Q: What does r2SCAN+rVV10 give for Ga2 S1 Te2 (Cc)?
A: The electron mass (at 8° from the normal to the bc plane) is 0.30 m_e, the electron mass (at 8° from c) is 0.42 m_e and the electron mass (along b) is 0.51 m_e.

Q: What does r2SCAN+rVV10 give for stannite Ag2CdGeSe4 (I-42m)?
A: The electron mass (in the ab plane) is 0.064 m_e and the electron mass (along c) is 0.097 m_e.

Task: estimate the DFT-r2SCAN result for La1 O11 Ta3 Zr1 (C2).
Answer: electron mass (along [101]) 3.8 m_e, electron mass (at 25° from a) 6.9 m_e and electron mass (along b) 20 m_e

Q: What does r2SCAN+rVV10 give for C12H9N3O2S (P-1)?
A: The electron mass (at 12° from b) is 4.4 m_e and the electron mass (at 22° from the normal to the bc plane) is 15 m_e.

Q: What does r2SCAN+rVV10 give for Cl8 Np1 Rb2 (P-1)?
A: The electron mass (at 3° from [10−1]) is 7.2 m_e and the electron mass (at 5° from the normal to the ac plane) is 18 m_e.

Task: estimate the DFT-r2SCAN result for N2 Se1 Te2 Y4 (C2/m).
Answer: electron mass (along b) 0.24 m_e, electron mass (at 4° from [10−1]) 1.4 m_e and electron mass (at 26° from the normal to the ab plane) 4.9 m_e

Q: What does r2SCAN+rVV10 give for NH4OCN (P4/nmm)?
A: The electron mass (in the ab plane) is 0.54 m_e and the electron mass (along c) is 0.77 m_e.

Q: What does DFT-r2SCAN give for Ag1 Bi1 F4 (P4/mmm)?
A: The electron mass (in the ab plane) is 0.45 m_e and the electron mass (along c) is 0.70 m_e.

Q: What does DFT-r2SCAN give for Na5B2P3O13 (P21)?
A: The electron mass (normal to the ab plane) is 0.52 m_e, the electron mass (along b) is 0.54 m_e and the electron mass (along a) is 0.58 m_e.

Task: estimate the r2SCAN+rVV10 result for CsNa2BSe3 (Pmmn).
Answer: electron mass (along a) 0.70 m_e, electron mass (along c) 4.0 m_e and electron mass (along b) 4.6 m_e

Q: What does DFT-r2SCAN give for Gd1 Na1 O6 Ti2 (Pmn21)?
A: The electron mass (along a) is 0.70 m_e, the electron mass (along c) is 1.8 m_e and the electron mass (along b) is 1.8 m_e.

Task: estimate the r2SCAN+rVV10 result for Rb2MgNp2S6 (C2/m).
Answer: electron mass (along b) 3.4 m_e and electron mass (along a) 9.7 m_e

Q: What does DFT-r2SCAN give for double perovskite Ca2ScTaO6?
A: The electron mass (at 5° from the normal to the ab plane) is 0.91 m_e, the electron mass (along b) is 0.99 m_e and the electron mass (at 5° from a) is 1.2 m_e.

Q: What does r2SCAN+rVV10 give for O4 Pb1 Si1 Tl2 (Pmn21)?
A: The electron mass (along a) is 0.34 m_e, the electron mass (along c) is 1.9 m_e and the electron mass (along b) is 2.2 m_e.

Task: estimate the DFT-r2SCAN result for Ca1 O5 Si1 Ti1 (C2/c).
Answer: electron mass (at 4° from c) 0.77 m_e, electron mass (at 4° from the normal to the bc plane) 8.1 m_e and electron mass (along b) 8.6 m_e

Task: estimate the r2SCAN+U result for Mn1 O3 Zn1 (Pnma).
Answer: electron mass (along b) 0.58 m_e, electron mass (along c) 1.2 m_e and electron mass (along a) 1.9 m_e

Task: estimate the r2SCAN+U result for Co2 O6 Pa1 (P-31m).
Answer: electron mass (in the ab plane) 8.6 m_e and electron mass (along c) 40 m_e

Q: What does DFT-r2SCAN give for scheelite-type BaWO4?
A: The electron mass (in the ab plane) is 1.9 m_e and the electron mass (along c) is 9.1 m_e.

Task: estimate the DFT-r2SCAN result for Al5O7(OH) (P63mc).
Answer: electron mass (in the ab plane) 0.40 m_e and electron mass (along c) 0.42 m_e

Q: What does r2SCAN+U give for As2 Cr1 K3 O8 (P-3m1)?
A: The electron mass (in the ab plane) is 1.6 m_e.

Q: What does DFT-r2SCAN give for O5 Sb2 (Cmmm)?
A: The electron mass (along c) is 0.18 m_e, the electron mass (along b) is 0.18 m_e and the electron mass (along a) is 0.19 m_e.

Task: estimate the r2SCAN+rVV10 result for C10H24N2NiO6 (C2).
Answer: electron mass (along b) 13 m_e

Task: estimate the DFT-r2SCAN result for Ag1 Fe2 S3 (P21/c).
Answer: electron mass (at 4° from the normal to the bc plane) 1.4 m_e, electron mass (at 4° from c) 5.9 m_e and electron mass (along b) 8.6 m_e

Task: estimate the DFT-r2SCAN result for F9 Hg2 Rb3 Sr1 (P-3m1).
Answer: electron mass (in the ab plane) 0.50 m_e and electron mass (along c) 0.73 m_e

Task: estimate the r2SCAN+rVV10 result for C9H13N5O5 (P21).
Answer: electron mass (along b) 20 m_e and electron mass (at 12° from the normal to the ab plane) 24 m_e

Q: What does r2SCAN+rVV10 give for Ga1 Ge1 S3 (C2/m)?
A: The electron mass (along b) is 0.21 m_e, the electron mass (at 22° from [101]) is 0.65 m_e and the electron mass (at 2° from [10−1]) is 1.6 m_e.

Q: What does DFT-r2SCAN give for As1 O5 V1 Zn1 (Pnma)?
A: The electron mass (along b) is 5.8 m_e.

Task: estimate the r2SCAN+rVV10 result for Ba6Nb5S17 (P1).
Answer: electron mass (at 16° from [101]) 1.4 m_e, electron mass (at 9° from [10−1]) 3.2 m_e and electron mass (at 11° from b) 4.8 m_e

Task: estimate the DFT-r2SCAN result for Hf1 O5 Si1 Sr1 (C2/c).
Answer: electron mass (at 11° from the normal to the ab plane) 0.73 m_e, electron mass (along b) 0.94 m_e and electron mass (at 11° from a) 0.99 m_e

Q: What does r2SCAN+U give for K1 O7 P2 V1 (P21/c)?
A: The electron mass (along c) is 4.8 m_e and the electron mass (along b) is 12 m_e.

Q: What does r2SCAN+rVV10 give for Cs3 S8 Sc3 Sn1 (R-3m)?
A: The electron mass (in the ab plane) is 0.25 m_e and the electron mass (along c) is 1.6 m_e.

Task: estimate the r2SCAN+U result for O5 Ti3 (C2/m).
Answer: electron mass (along b) 1.4 m_e, electron mass (at 29° from the normal to the ab plane) 2.8 m_e and electron mass (at 29° from a) 12 m_e